Calculated properties

[transition-state theory on r2SCAN+rVV10] otherwise clean silicon (001)-(2×1) surface, reaction PH* → P* + H* (decomposition of an adsorbed fragment; the group's H moves to a surface Si atom that is two bonds from its site) bridging the two atoms of one dimer (Si and Si), 2.36 nm² simulation cell (remark: this method missed its lab check on barriers; the path was followed in a higher electronic state): log10 k (k in s⁻¹) at 400 °C = 6.6, log10 k (k in s⁻¹) at 600 °C = 8.0, log10 k (k in s⁻¹) at 800 °C = 8.9, log10 k (k in s⁻¹) at 1000 °C = 9.6
[transition-state theory on HSE06-D3(BJ)//r2SCAN+rVV10] silanol-terminated SiO2(101) in the α-cristobalite structure, αOH = 4.9 OH/nm² (single silanols only), reaction O-H* + Ru(EtCp)(dmpd) → O-Ru(EtCp)* + Hdmpd (first ligand exchange; dmpd = 2,4-dimethylpentadienyl), 1.63 nm² simulation cell (remark: r2SCAN+rVV10 missed its lab check on barriers; the products lie above the transition state): base-10 logarithm of the rate constant (s⁻¹) at 100 °C, with the adsorbed state as the initial state = -3.6, base-10 logarithm of the rate constant (s⁻¹) at 200 °C, with the adsorbed state as the initial state = -0.1, base-10 logarithm of the rate constant (s⁻¹) at 300 °C, with the adsorbed state as the initial state = 2.3, base-10 logarithm of the rate constant (s⁻¹) at 400 °C, with the adsorbed state as the initial state = 3.9